alpha-MgH2 in P42/mnm by PBE+D3 => E_form -0.22 eV/atom; vs expt.: formation enthalpy -75.3 kJ/mol (rutile)